Computed values

crystal  symmetry  functional  result
Bi2In2Pd3  R-3m  r2SCAN+rVV10  average Bader volume per Pd atom 19.2 Å3; average Bader volume per In atom 17.1 Å3; average Bader volume per Bi atom 29.6 Å3
LaC  C2/m  r2SCAN meta-GGA  average Bader volume per La atom 24.3 Å3; average Bader volume per C atom 16.2 Å3
MoNb4S10  R3m  r2SCAN+rVV10  average Bader volume per Nb atom 12.5 Å3; average Bader volume per Mo atom 13.1 Å3; average Bader volume per S atom 22.7 Å3
WSr3N4  Pmn21  r2SCAN meta-GGA  average Bader volume per Sr atom 19.7 Å3; average Bader volume per W atom 13.3 Å3; average Bader volume per N atom 20.7 Å3
TaNa3SeS3  R3m  r2SCAN+rVV10  average Bader volume per Na atom 11.0 Å3; average Bader volume per Ta atom 15.2 Å3; average Bader volume per Se atom 48.3 Å3; average Bader volume per S atom 41.7 Å3
Ag3(NO3)2(SCN)  P-1  r2SCAN meta-GGA  average Bader volume per Ag atom 18.8 Å3; average Bader volume per C atom 10.4 Å3; average Bader volume per N atom 9.1 Å3; average Bader volume per S atom 20.0 Å3; average Bader volume per O atom 13.3 Å3
Heusler Co2HfSn  Fm-3m  r2SCAN meta-GGA  average Bader volume per Co atom 14.3 Å3; average Bader volume per Hf atom 13.2 Å3; average Bader volume per Sn atom 18.3 Å3
Mn2BiTe  P-6m2  r2SCAN meta-GGA  average Bader volume per Mn atom 14.6 Å3; average Bader volume per Bi atom 34.6 Å3; average Bader volume per Te atom 34.4 Å3